DFT results

We ran DFT-PBEsol on Al-site S at the commensurate Al₃Sc(111)/TiN(111) heterointerface, Ti-terminated on the TiN side (one solute atom per 0.87 nm², matched at 1:4 surface cells, rotated by 0°, TiN strained by -3.4% and -3.4%) (remark: the same calculation in r2SCAN missed its lab check; an idealized interface, with no sites tried inside the TiN; the conductor would break within itself first) and found that its ΔW_sep per solute atom (Rice-Wang), solute on the TiN fracture surface, negative for embrittlement is -1.88 eV.

We ran RPBE on interstitial N at the coincidence interface of tetragonal MoSi2(110) with Ru(0001) (one solute atom per 1.24 nm², matched at 7:19 surface cells, rotated by 4.2°, Ru strained by 1.6% and 1.3%) (remark: the same calculation in r2SCAN missed its lab check; an idealized interface, with no sites tried inside the Ru; the conductor would break within itself first) and found that its solute-induced change in the work of separation per solute atom in the Rice-Wang model, solute on the Ru side after fracture (negative = embrittling) is -1.89 eV.

When interstitially dissolved C at the (101) twin boundary in NiSi of MnP type (one solute atom per 1.01 nm²) is calculated with DFT-r2SCAN (remark: not checked against measurements; the fracture surfaces are metastable), the ΔW_sep per solute atom (Rice-Wang), as-cleaved solute site, negative for embrittlement is -0.93 eV, the change in work of separation per unit area (solute left in its as-cleaved position) is -0.15 J/m² and the free-surface segregation energy from an interstitial site in bulk NiSi (negative if bound), solute left where the cleavage finds it is -2.28 eV.

We ran DFT-r2SCAN on Ta segregant at the coincidence interface between Cu(111) and β-Si₃N₄(0001) (one solute atom per 0.50 nm², matched at 9:1 surface cells, rotated by 0°, Si3N4 strained by -0.3% and -0.3%) (remark: this method missed its lab check; an idealized interface, with no sites tried inside the Si3N4; the fracture surfaces are metastable; the conductor would break within itself first; includes a transfer of charge that parted faces wouldn't have) and found that its ΔW_sep per solute atom (Rice-Wang), solute on the Si₃N₄ fracture surface, negative for embrittlement is -1.01 eV and its change in work of separation per unit area, solute on the Si₃N₄ fracture surface is -0.32 J/m².

When Rh(N) Σ11 (113)/[11̄0] symmetric tilt grain boundary, fcc Rh host with N at the boundary (one solute atom per 0.84 nm²) is calculated with RPBE (remark: only its sign in r2SCAN was checked against measurements), the ΔW_sep per solute atom (Rice-Wang), as-cleaved solute site, negative for embrittlement is -1.56 eV.

We ran DFT-PBEsol on W at the coincidence interface of Ru(0001) with β-Si₃N₄(0001) (one solute atom per 1.58 nm², matched at 25:3 surface cells, rotated by 30°, Si3N4 strained by 2.6% and 2.6%) (remark: the same calculation in r2SCAN missed its lab check; an idealized interface, with no sites tried inside the Si3N4; includes a transfer of charge that parted faces wouldn't have) and found that its ΔW_sep per solute atom (Rice-Wang), solute on the Si₃N₄ fracture surface, negative for embrittlement is 2.94 eV.

When interstitial B in the Σ5 (310)[001] symmetric tilt GB of CaF2-structured NiSi₂ (one solute atom per 0.92 nm²) is calculated with DFT-PBEsol (remark: not checked against measurements; the fracture surfaces are metastable; the cut leaves faces that lie above the crystal's plain ones), the Rice-Wang change in work of separation per solute atom, solute at its most stable site on either fracture surface (negative if embrittling) is -0.21 eV.

When Sb substituting on the Si site at the (211) twin interface in C11b-type MoSi₂ (one solute atom per 0.85 nm²) is calculated with RPBE (remark: not checked against measurements), the Rice-Wang change in work of separation per solute atom, solute at its most stable site on either fracture surface (negative if embrittling) is -1.83 eV.

We ran RPBE on P substituting for Co at the coincidence interface of Si-terminated CoSi2(111) with N-terminated WC-type TaN(0001) (one solute atom per 0.86 nm², matched at 7:12 surface cells, rotated by 10.9°, TaN strained by -2.2% and -2.2%) (remark: the same calculation in r2SCAN missed its lab check; an idealized interface, with no sites tried inside the TaN; a lower structure may exist; the clean interface may be only metastable; the conductor would break within itself first; the fracture surfaces are metastable) and found that its ΔW_sep per solute atom (Rice-Wang), solute on the CoSi₂ fracture surface, negative for embrittlement is -0.94 eV.

When W_Ni at the Σ3 (112)[11̄0] STGB in CsCl-type NiAl (one solute atom per 0.80 nm²) is calculated with RPBE (remark: not checked against measurements), the Rice-Wang change in work of separation per solute atom, solute at its most stable site on either fracture surface (negative if embrittling) is 0.17 eV.

We ran RPBE on S substituting for Si at the coincidence interface of C54 TiSi2(001) with Ru(0001) (one solute atom per 0.79 nm², matched at 1:3 surface cells, rotated by 29.9°, Ru strained by 2% and 1.4%, with a the shortest axis and c the longest) (remark: the same calculation in r2SCAN missed its lab check; an idealized interface, with no sites tried inside the Ru; the conductor would break within itself first) and found that its ΔW_sep per solute atom (Rice-Wang), solute on the TiSi₂ fracture surface, negative for embrittlement is -1.42 eV.

When Si at the coincidence interface between Ru(0001) and bcc Ta(110) (one solute atom per 0.76 nm², matched at 6:5 surface cells, rotated by 19.5°, Ta strained by 0.2% and -1.8%) is calculated with DFT-r2SCAN (remark: this method missed its lab check; an idealized interface, with no sites tried inside the Ta; the conductor would break within itself first), the solute-induced change in the work of separation per solute atom in the Rice-Wang model, solute on the Ru side after fracture (negative = embrittling) is -0.68 eV and the W_sep(segregated) − W_sep(clean), solute on the Ru free surface is -0.14 J/m².

When substitutional Al on the Co sublattice at the Σ5 (310)/[001] STGB in fluorite CoSi₂ (one solute atom per 0.89 nm²) is calculated with DFT-PBEsol (remark: not checked against measurements; the fracture surfaces are metastable), the Rice-Wang change in work of separation per solute atom, solute at its most stable site on either fracture surface (negative if embrittling) is -0.70 eV.

We ran DFT-PBEsol on interstitial B at the coincidence interface of tetragonal MoSi₂(110) with N-terminated TiN(111) (one solute atom per 0.71 nm², matched at 4:9 surface cells, rotated by 0.1°, TiN strained by 0.9% and 0.6%) (remark: the same calculation in r2SCAN missed its lab check; an idealized interface, with no sites tried inside the TiN; the fracture surfaces are metastable) and found that its ΔW_sep per solute atom (Rice-Wang), solute on the MoSi₂ fracture surface, negative for embrittlement is 0.62 eV.

We ran DFT-PBEsol on interfacial P in the Mo(110)/N-TiN(111) coincidence interface (N-terminated TiN) (one solute atom per 0.98 nm², matched at 14:13 surface cells, rotated by 0.8°, TiN strained by 0.2% and -2.7%) (remark: the same calculation in r2SCAN missed its lab check; an idealized interface, with no sites tried inside the TiN; the fracture surfaces are metastable) and found that its solute-induced change in the work of separation per solute atom in the Rice-Wang model, solute on the Mo side after fracture (negative = embrittling) is -1.61 eV.

When interstitial F at the Σ3 (112)[11̄0] symmetric tilt grain boundary in IrAl with the CsCl structure (one solute atom per 0.88 nm²) is calculated with RPBE (remark: not checked against measurements), the Rice-Wang change in work of separation per solute atom, solute at its most stable site on either fracture surface (negative if embrittling) is -3.79 eV.

We ran RPBE on thorium segregated at the Ir(111)∥N-terminated wz-AlN(0001̄) coincidence interface (one solute atom per 0.77 nm², matched at 4:3 surface cells, rotated by 30°, AlN strained by 1% and 1%) (remark: the same calculation in r2SCAN missed its lab check; an idealized interface, with no sites tried inside the AlN; includes a transfer of charge that parted faces wouldn't have) and found that its ΔW_sep per solute atom (Rice-Wang), solute on the AlN fracture surface, negative for embrittlement is -3.31 eV.

When interstitial C at the Σ3 (112)[11̄0] symmetric tilt grain boundary in RhAl with the CsCl structure (one solute atom per 0.87 nm²) is calculated with RPBE (remark: not checked against measurements), the Rice-Wang change in work of separation per solute atom, solute at its most stable site on either fracture surface (negative if embrittling) is -0.92 eV.

We ran DFT-r2SCAN on boron segregated at the Rh(111)∥TiN(001) coincidence interface (one solute atom per 1.00 nm², matched at 16:11 surface cells, rotated by 4.3°, TiN strained by 2.4% and -0.8%) (remark: this method missed its lab check; an idealized interface, with no sites tried inside the TiN; the host has moments that may be an artifact) and found that its solute-induced change in the work of separation per solute atom in the Rice-Wang model, solute on the Rh side after fracture (negative = embrittling) is 0.70 eV and its W_sep(segregated) − W_sep(clean), solute on the Rh free surface is 0.11 J/m².

When Zr solute atom at the [0001]-tilt Σ7 (213̄0) symmetric GB in hexagonal close-packed Ru (one solute atom per 0.61 nm²) is calculated with RPBE (remark: only its sign in r2SCAN was checked against measurements; the host has moments that may be an artifact), the Rice-Wang change in work of separation per solute atom, solute at its most stable site on either fracture surface (negative if embrittling) is 0.14 eV.

We ran DFT-r2SCAN on interfacial Co in the Ir(111)/N-TiN(111) coincidence interface (N-terminated TiN) (one solute atom per 1.02 nm², matched at 16:13 surface cells, rotated by 13.9°, TiN strained by 0.8% and 0.8%) (remark: this method missed its lab check; an idealized interface, with no sites tried inside the TiN) and found that its ΔW_sep per solute atom (Rice-Wang), solute on the TiN fracture surface, negative for embrittlement is 0.10 eV and its change in work of separation per unit area, solute on the TiN fracture surface is 0.02 J/m².

When Mn substituting for Al at the metastable Σ5 (310)[001] symmetric tilt grain boundary in θ-CuAl₂ (one solute atom per 0.91 nm²) is calculated with RPBE (remark: not checked against measurements), the ΔW_sep per solute atom (Rice-Wang), as-cleaved solute site, negative for embrittlement is 0.40 eV.

We ran DFT-r2SCAN on interstitial O at the coincidence interface of tetragonal MoSi2(110) with β-Si3N4(0001) (one solute atom per 0.53 nm², matched at 3:1 surface cells, rotated by 29.9°, Si3N4 strained by 3.1% and 2.8%) (remark: this method missed its lab check; an idealized interface, with no sites tried inside the Si3N4; the fracture surfaces are metastable; includes a transfer of charge that parted faces wouldn't have) and found that its ΔW_sep per solute atom (Rice-Wang), solute on the Si₃N₄ fracture surface, negative for embrittlement is 2.40 eV and its change in work of separation per unit area, solute on the Si₃N₄ fracture surface is 0.72 J/m².

When P replacing Sc at the Σ11(113)[11̄0] symmetric tilt GB of L1_2-Al₃Sc (one solute atom per 1.11 nm²) is calculated with RPBE (remark: not checked against measurements), the Rice-Wang change in work of separation per solute atom, solute at its most stable site on either fracture surface (negative if embrittling) is -0.92 eV.